DFT results

hexagonal Be₂Fe₃Nb₃B (P6̄2m, No. 189) was studied in r²SCAN, where its net moment equals 0.0 μB/atom.

tetragonal ZnMg₂Li₃N₃ (I4̄m2, No. 119) was studied in r²SCAN, where its volume equals 10 Å³/atom.